DFT results

formula; space group; system; theory; remark; mean radial displacement of the defect's first coordination shell (positive outward) [Å]; maximum host-atom displacement [Å]
HfSn₃O₈; Immm; neutral V_Sn (site 2 of 2), 24 atoms per supercell; GGA-PBEsol; -; 0.203; 0.665
TiMo₂NbC₄; P1̄; neutral V_Nb, 32 atoms per supercell; r²SCAN; -; 0.013; 0.275
Hf₃Sn₂S₅Se₅; P3m1; neutral V_Se (site 3 of 5), 45 atoms per supercell; r2SCAN+rVV10; -; 0.357; 0.377
Nb₅Fe₄Si₄; I4/m; neutral Fe_Si, 26 atoms per supercell; r²SCAN; -; 0.005; 0.154
Zr3NiAuCuAl3; P3; neutral Al vacancy, 27-atom cell; r²SCAN; -; 0.000; 0.071
Ti₂Ga₅; P4/mbm; neutral Ga_Ti, 42 atoms per supercell; r²SCAN; -; 0.028; 0.128
Cs₂Pd₂CoS₄; Fmmm; neutral V_Co, 36 atoms per supercell; r²SCAN; -; 0.255; 0.302
BaRuCoO₅; C2/c; neutral V_Ba, 32 atoms per supercell; r²SCAN; doubtful; 0.017; 0.176